DFT results

Compound & System & Theory & Remark & Result \\
\hline
otherwise clean pseudomorphic Si0.5Ge0.5(001)-2×1 on Si (−2.0% in-plane strain) & reaction PH* → P* + H* (decomposition of an adsorbed fragment; the group's H moves to a surface Ge atom that is bonded to its site) bridging neighbouring atoms of two dimers in one row (Si and Si), surface supercell of 2.36 nm² & r2SCAN+rVV10 & not checked against measurements; one random arrangement of the alloy; the reference surface relaxed to a lower form & energy of reaction 0.38 eV; reaction energy for forming the product at the most favourable site found -0.40 eV \\
dissociation of adsorbed Rh(CH2CHCH2)2 into adsorbed Rh(CH2CHCH2)(CH2CHCH) and H on Rh(211) & - & RPBE//rev-vdW-DF2 & this method puts whole depositions too far uphill & reaction energy E_rxn, non-interacting separate adsorbates -0.10 eV \\
formation of cyclo[CCHCHCHCHCH]* and H* from C6H6* on the (0001) surface of Ru & - & optB88-vdW//rev-vdW-DF2 & not checked against measurements & reaction energy E_rxn, non-interacting separate adsorbates 0.35 eV \\
a-Al2O3 with a surface OH coverage of 7.2 per nm² & reaction O-[C3H9Si]* + MoOF4 → O-MoOF3* + [C3H9Si]F at a full inhibitor layer of (dimethylamino)trimethylsilane (bound by SiMe3(NMe2) + H* → SiC3H9* + C2H7N; 2.7 per nm²), less one molecule per cell,, supercell area of 1.11 nm² & optB88-vdW//r2SCAN+rVV10 & not checked against measurements; one patch of a glass that a learned potential made; the slab has a lower form & ΔE_rxn (separated reactants → adsorbed products) -1.74 eV; ΔE, separated reactants → separated products -0.86 eV \\
splitting of chemisorbed SiCl3F into adsorbed SiCl2F and a chlorine adatom on Si-terminated NiSi2(111) & - & r2SCAN+rVV10//rev-vdW-DF2 & not checked against measurements & reaction energy E_rxn, non-interacting separate adsorbates -1.02 eV \\
dissociation of adsorbed CH3CH into adsorbed CH3C and H on Ni(111) & - & RPBE//rev-vdW-DF2 & not checked against measurements & reaction energy E_rxn, non-interacting separate adsorbates -0.59 eV \\
IrH(PF3)4* → Ir(PF3)4* + H* on Al/Ir-terminated IrAl(110) & - & rev-vdW-DF2 & this method puts whole depositions too far uphill & reaction energy E_rxn, non-interacting separate adsorbates -1.20 eV \\
hydrogen loss from adsorbed NH3 (NH3* → NH2* + H*) on the Ni/Si-terminated NiSi(010) slab with bulk axes b < a < c & - & optB88-vdW//rev-vdW-DF2 & not checked against measurements & reaction energy E_rxn, non-interacting separate adsorbates -0.36 eV \\
reaction Al(N(CH3)2)(CH3)* → Al(CH3)* + N(CH3)2* on Mo(321) & - & optB88-vdW//rev-vdW-DF2 & this method puts whole depositions too far uphill & reaction energy E_rxn, non-interacting separate adsorbates -0.67 eV \\
non-crystalline Si3N4 with 4.3 surface NH2 and 4.3 surface NH per square nanometer & reaction [C2F3O2]* + Hf(NMe2)4 → NMe2* + [C2F3O2]Hf(NMe2)3 (Hf(NMe2)4 = tetrakis(dimethylamido)hafnium) at a full inhibitor layer of CF3COOH (bound by CF3COOH + NH2* → C2O2F3* + NH3; 3.4 per nm²), less one molecule per cell,, supercell area of 1.16 nm² & rev-vdW-DF2//r2SCAN+rVV10 & not checked against measurements; its edge-sharing tetrahedra may be unusually reactive; one patch of a glass that a learned potential made; the slab has a lower form & ΔE_rxn (separated reactants → adsorbed products) -1.26 eV; ΔE, separated reactants → separated products -0.83 eV \\
Cu (111), bare & reaction [C2H5O]* + Hf(NEtMe)4 → NEtMe* + [C2H5O]Hf(NEtMe)3 (Hf(NEtMe)4 = tetrakis(ethylmethylamido)hafnium) at a full inhibitor layer of ethanol (bound by EtOH → C2H5O* + ½ H2; 4.7 per nm²), supercell area of 1.48 nm² & r2SCAN+rVV10 & not checked against measurements; a surface atom is drawn up, over an unknown barrier & ΔE_rxn (separated reactants → adsorbed products) 0.23 eV; ΔE, separated reactants → separated products 1.04 eV \\
dissociation of adsorbed IrCl(CO)2 into adsorbed Ir(CO)2 and Cl on Ir(111) & - & rev-vdW-DF2 & this method puts whole depositions too far uphill & reaction energy E_rxn, non-interacting separate adsorbates 0.13 eV \\
the reaction Co(CH3)Cl* + H* → CoCl* + CH4* on Co(0001) & - & optB88-vdW//rev-vdW-DF2 & this method puts whole depositions too far uphill & reaction energy E_rxn, non-interacting separate adsorbates 0.09 eV \\
dried amorphous SiO2 surface exposing strained Si sites (free OH density 1.4 nm⁻²) & reaction MoO2Cl2 → MoO2Cl2* (in which the surface's O-Si bond parts) at a full inhibitor layer of butanethiol (bound by BuSH → C4H9S* + H*; 0.7 per nm²), supercell area of 1.45 nm² & optB88-vdW//r2SCAN+rVV10 & not checked against measurements; one patch of a glass that a learned potential made; the slab has a lower form & ΔE_rxn (separated reactants → adsorbed products) -1.43 eV \\
otherwise H-covered Ge(001)-2×1, strained by +1.5% in its plane & reaction Cl* + H* → HCl(g) (recombinative desorption; both atoms leave one Ge atom) with both atoms from the first of two neighbouring top atoms that aren't dimerised (GeH-Cl and GeH-H), 2.64 nm² cell & r2SCAN+rVV10 & not checked against measurements & reaction energy to the separated products 1.53 eV; reaction energy to the adsorbed products, before desorption 1.28 eV; E_des of the gaseous product 0.25 eV \\
the reaction AlH(acac)* → AlH* + acac* on Al/Rh-terminated RhAl(110) & acac: acetylacetonate & r2SCAN+rVV10//rev-vdW-DF2 & this method puts whole depositions too far uphill & reaction energy E_rxn, non-interacting separate adsorbates 1.61 eV \\
CH3C(CH3)CH3* → CH3C(CH2)CH3* + H* on N/Ti-terminated TiN(100) & - & optB88-vdW//rev-vdW-DF2 & not checked against measurements & reaction energy E_rxn, non-interacting separate adsorbates 0.54 eV \\
bare W(110) & reaction [C5H7O2]* + HfCp2Cl2 → Cl* + [C5H7O2]Hf(C5H5)2Cl* (HfCp2Cl2 = dichlorobis(cyclopentadienyl)hafnium) at a full inhibitor layer of acetylacetone (enol) (bound by Hacac → C5H7O2* + ½ H2; 2.7 per nm²), 1.48 nm² cell & optB88-vdW//r2SCAN+rVV10 & not checked against measurements & ΔE_rxn (separated reactants → adsorbed products) 0.00 eV \\
amorphous Si2N2O & reaction Si-O + HBr → Si-Br + H-O of one molecule with one Si-O bond, at one 1.62 Å bond picked for a low transition state, with the attacked Si bonded to 2 O and 2 N, and the leaving O to 2 Si at an angle of 120° to the bond & r2SCAN+rVV10 & this method missed its lab check on reaction energies; a learned potential made the glass; the attacked bond doesn't fully break & energy of the product minus that of the free molecule plus the empty glass 0.59 eV \\
reaction of adsorbed H2O with adsorbed I to form adsorbed HI and adsorbed OH on the Si-terminated (111) facet of CoSi2 & - & r2SCAN+rVV10//rev-vdW-DF2 & not checked against measurements & reaction energy E_rxn, non-interacting separate adsorbates 0.89 eV \\
reaction Mo((CH3)3CN)2(N(CH3)2)2* → Mo((CH3)3CN)2(N(CH3)2)* + N(CH3)2* on Si-terminated Mo3Si(110) & - & r2SCAN+rVV10//rev-vdW-DF2 & this method puts whole depositions too far uphill & reaction energy E_rxn, non-interacting separate adsorbates -0.83 eV \\
the reaction SiH3Cl* → SiH2Cl* + H* on Si-terminated hexagonal MoSi2(10-11) & - & r2SCAN+rVV10//rev-vdW-DF2 & not checked against measurements; a pose with a barely broken bond is lower & reaction energy E_rxn, non-interacting separate adsorbates -1.04 eV \\
bond scission of adsorbed CHNH that gives CH* and NH* on Si-terminated C54-type TiSi2(111) & - & optB88-vdW//rev-vdW-DF2 & not checked against measurements & reaction energy E_rxn, non-interacting separate adsorbates -0.39 eV \\
splitting of chemisorbed Al(C2H5)Cl into adsorbed Al(C2H5) and a chlorine adatom on Al-terminated Al3Ta(110) & - & optB88-vdW//rev-vdW-DF2 & this method puts whole depositions too far uphill & reaction energy E_rxn, non-interacting separate adsorbates 0.47 eV \\